1. TaNbS (P4/mmm): DFT (r2SCAN) bulk modulus 70 GPa